Calculated properties

According to r2SCAN, cubic WMo [Fd-3m, no. 227] has a magnetic moment of 0.00 μ_B/atom.
At the r2SCAN level, monoclinic Si2C6H18S (201) [C2/c, no. 15] shows a specific surface energy of 0.02 J/m².
According to r2SCAN, monoclinic CuBeGaSe3 (20-1) [Cm, no. 8] has a specific surface energy of 0.56 J/m².
At the r2SCAN level, cubic WMo3 (311) [Fm-3m, no. 225] shows a specific surface energy of 3.48 J/m².
According to r2SCAN, orthorhombic CaNiC2 (100) [Amm2, no. 38] (ISPIN = 1) has a work function Φ of 1.84 eV.
At the r2SCAN level, orthorhombic Ca2BN2F [Pnma, no. 62] shows a formation energy per atom of -2.10 eV/atom.
According to r²SCAN+rVV10, trigonal Ge3Te2S [P-3m1, no. 164] has a calculated E_gap of 0.10 eV.
According to r2SCAN, rhombohedral Zr2NiAl3 (10-14) [R-3m, no. 166] has a specific surface energy of 2.04 J/m².
According to diffusion Monte Carlo on cohesion (with LDA's fixed nodes), orthorhombic Al4CO4 [Cmc21, no. 36] has an atomisation energy per atom calculated with diffusion QMC of 6.16 eV/atom.
According to r2SCAN, tetragonal MnCu8 [I4/mmm, no. 139] has a bulk modulus B of 151 GPa.
According to HSE06, tetragonal Rb5Au2Bi [I4/mcm, no. 140] has a calculated E_gap of 0.25 eV.
According to r2SCAN, tetragonal BaCa2Ti2H14 [I4/mmm, no. 139] has a formation energy per atom of -0.58 eV/atom.
At the r2SCAN level, tetragonal HgMoO4 (213) [I41/a, no. 88] shows a specific surface energy of 0.41 J/m².
At the r2SCAN level, hexagonal Zr4AlC3 [P63/mmc, no. 194] shows a bulk modulus B of 163 GPa.
At the HSE06 level, pyrochlore Y2Ti2O7 shows a magnetic moment of 0.00 μ_B/atom.
At the derived from the RPA on the spins' coupling (on r²SCAN+U's orbitals) level, monoclinic Li5Ni2Fe5O12 [P2/m, no. 10] shows a RPA stabilisation of the most favourable antiparallel state with respect to the ferromagnet of 31 meV per magnetic atom.
According to r2SCAN, monoclinic Co2GeSi [P21, no. 4] has a V/N of 11.2 Å³/atom.
At the r2SCAN level, the (11-1) surface of Fe6GeB2 [C2/m] shows a specific surface energy of 2.10 J/m².
According to r2SCAN, BaSi2B2O8 [Pnma] has a magnetic moment of 0.00 μ_B/atom.
At the r2SCAN level, ScBC [P63/mmc] shows a magnetic moment of 0.00 μ_B/atom.
At the r2SCAN level, FeCoSi [Pnma] shows a bulk modulus B of 187 GPa.
At the HSE06 level, monoclinic Sc2TeSe2 [C2/m, no. 12] shows a calculated direct band gap of 1.30 eV and a calculated Eg^SOC of 0.60 eV.
According to r²SCAN+rVV10, Sb4Te3 [R-3m] has a formation energy per atom of -0.09 eV/atom.
At the r²SCAN+rVV10 level, monoclinic Sr2Sn(OH)8 [P21/c, no. 14] shows a bulk modulus B of 63 GPa.
According to the RPA on formation and cohesion (on r²SCAN's orbitals), monoclinic Sr2ZnTeO6 [C2/m, no. 12] has an E_f (RPA) of -2.30 eV/atom and a RPA atomization energy per atom of 4.41 eV/atom.
According to r2SCAN, trigonal U2N2S [P-3m1, no. 164] has a magnetic moment of 0.00 μ_B/atom.
At the r2SCAN level, wurtzite LiBr (21-30) shows a specific surface energy of 0.21 J/m².
According to r2SCAN, cubic Pr12Ni6Tl (310) [Im-3, no. 204] (ISPIN = 1) has a specific surface energy of 1.02 J/m².
At the HSE06 level, Ag2ZnGeTe4 [I-4] shows a calculated direct band gap of 0.86 eV and a calculated Eg^SOC of 0.63 eV.
According to r2SCAN, tetragonal Sr10MnRu4O20 [I4/mmm, no. 139] (remark: the magnetic order is undecided) has a magnetic moment of 0.00 μ_B/atom.
At the r²SCAN with independent particles and G0W0's gap, at long wavelengths level, Mg3WN4 [Pmn21] (gap: G0W0, wavelength: 589, thickness: 500) shows an independent-particle refractive index in the long-wavelength limit of 2.14 and a static birefringence Δn (IPA) of 0.029.
At the r2SCAN level, K3Cu3P2 [R-3m] shows a density of 3.32 g/cc, a ΔE vs. competing phases of -39 meV/atom and a cohesive energy (E_coh) of 3.04 eV/atom.